First-principles data

HSE06-D3(BJ)//r2SCAN+rVV10 gives MoO2Cl2 adsorbed on a full inhibitor layer of aniline (bound by aniline + NH2* → C6H6N* + NH3; 3.8 per nm²) on aminated monoclinic HfO₂(001) with 3.8 × 10¹⁴ cm⁻² bridging NH₂ and 3.8 × 10¹⁴ cm⁻² bridging OH (1.06 nm² supercell) (remark: not checked against measurements; the slab has a lower form) an E_ads of the molecule (negative = bound) of -0.72 eV.

transition-state theory on optB88-vdW//r2SCAN+rVV10 predicts that the reaction Ru(cymene)(chd) → Ru(cymene)* + chd* (Ru(cymene)(chd) = (1,3-cyclohexadiene)(p-cymene)ruthenium) at a full inhibitor layer of acetic acid (bound by AcOH → C2H3O2* + ½ H2; 5.6 per nm²) on clean TiN(100) surface (A = 1.78 nm², P = 10 Pa) (remark: not checked against measurements; a surface atom is drawn up, over an unknown barrier; from a constrained structure, not a true saddle; its electronic state is in doubt; the inhibitors move aside, over an unknown barrier; with estimated vibrations) has a decadic logarithm of the rate coefficient in s⁻¹ for reaction out of the adsorbed state at 250 °C of -50.0.

r2SCAN+rVV10 gives the reaction [C8H18O3P]* + Ru(tmm)(CO)3 → [C8H18O3P]Ru(tmm)(CO)2* + CO (Ru(tmm)(CO)3 = tricarbonyl(trimethylenemethane)ruthenium) at a full inhibitor layer of octylphosphonic acid (bound by OctPO3H2 + OH* → PC8H18O3* + H2O; 4.1 per nm²) on amorphous SiO2 with 4.1 OH per nm² (1.45 nm² cell) (remark: not checked against measurements; from a constrained structure, not a true saddle; one patch of a glass that a learned potential made; the slab has a lower form) an apparent activation energy relative to the separated reactants of 3.84 eV and an ETS − EIS, with the adsorbed state as initial state (IS) of 4.42 eV.